Simulation summary

La2Ga6Al [#164] by DFT (r2SCAN) => E_f -0.58 eV per atom
Sb8Te9 [#166] by DFT (r2SCAN) => E_f -0.11 eV per atom
Co3Al2Si [#164], neutral Co vacancy (V_Co) by DFT (r2SCAN) => vacancy-induced Δμ_tot -2.14 μB
Ti5TaC6 [#12], neutral C vacancy (V_C), C-rich growth conditions by DFT (r2SCAN) => defect formation energy 0.69 eV
AsPO5 [#19] by DFT (r2SCAN) => bulk modulus 120 GPa
LaRu2Al2B [#123] by DFT (r2SCAN) => magnetic moment per atom 0.00 μB per atom
TlAs3O8 [#15] by hybrid DFT (HSE06) => calculated minimum direct band gap 5.09 eV, mass density 5.28 g/cm3, energy above the lowest-energy combination of other phases -17 meV per atom
Ni4Ru3 [#139] by DFT (r2SCAN) => modulus of rigidity (G) 133 GPa, E-modulus 339 GPa